We ran PET-MAD-S 1.6 (machine-learned potential) on Ba$_{2}$CaF$_{6}$ in I4/mmm and found that its lowest zone-center optical phonon frequency (negative if imaginary) is -38.11 cm⁻¹.
When LuHgPb in P63/mmc is calculated with HISS, the theoretical band gap E$_{g}$ is 0.00 eV.